Calculated properties

Compound & Symmetry & System & Theory & Remark & Mean electron mass [electron masses] \\
\hline
Na2HCl & P4/mmm & - & HSE & doubtful & 0.43 \\
Pb2Ta2O7 & C2/m & - & SCAN & - & 0.99 \\
Ge2S3 & Pnma & - & r2SCAN+rVV10 & doubtful & 0.70 \\
Al4Cd4CaSrN8 & P1 & - & r²SCAN & - & 0.25 \\
C5H5NO & P41212 & at 4 GPa & rVV10 & doubtful & 2.27 \\
WCa2SeO8 & P2/c & +2.25% uniaxial strain along [100], other dimensions held & r²SCAN & - & 1.04 \\
Na3LiSe4 & Amm2 & - & r²SCAN & doubtful & 0.61 \\
C2P2O6Te2 & C2/c & at 6 GPa & HLE17 & - & 2.34 \\
C13H9BrN2O2Se & P21/c & - & rVV10 & - & 4.96 \\
Al3ScS4F4 & P3m1 & - & HSE06+D3 & - & 0.84 \\
monoclinic benzene (C6H6) & P21/c & +3% biaxial strain in the (001) plane, other dimensions held & rVV10 & - & 1.50 \\
C16H24B2P2 & P-1 & at 2 GPa & mBEEF & - & 2.37 \\